We ran HSE06@PBE on a (001) film of KHgSe (about 7 Å thick (on the ordered crystal's own axes), with Rb for the outermost K) and found that its IP is 3.18 eV.
We ran HSE on a (100)-oriented orthorhombic ordered Mg0.4Cd0.2Zn0.4Se surface (Imm2) (d_slab = 4.1 Å) and found that its IP is 6.62 eV.
We ran GGA-PBEsol on a (010)-oriented orthorhombic BaNiGe surface (Pnma) (d_slab = 4.2 Å) and found that its IP is 2.48 eV.
We ran r²SCAN on a (010)-oriented orthorhombic SnSeTe surface (Pnma) (d_slab = 6.0 Å) and found that its IP is 5.33 eV.
When a nanosheet of rhombohedral SbAt3 (R-3) (thickness of 2 layers) is calculated with optB88-vdW, the IP is 5.92 eV.
When a (110)-oriented tetragonal ordered Cd0.5Hg0.5Te surface (I-42d) (d_slab = 9.2 Å) is calculated with HSE, the IP is 5.55 eV.
When a (11-20)-oriented trigonal Rb2YScS4 surface (P-3m1) (d_slab = 9.8 Å) is calculated with HISS, the IP is 5.04 eV.
We ran MS-PBEl on the (100) surface of Rb2PdSSe (Cmc21) (3.7 Å film) and found that its IP is 2.71 eV.